| formula | system | method | remark | classical barrier to electron trapping by the defect in charge state 0, from configuration-coordinate curves [eV] | Marcus-theory energy barrier to electron capture, initial charge 0 [eV] |
|---|---|---|---|---|---|
| monoclinic HfO2 | Cu_i center, net spin 1 μB at charge 0 and 0 μB at charge -1 | HISS | one charge is never the lowest (negative U); such barriers missed their lab check, and real ones can be far lower | 0.00 | 0.00 |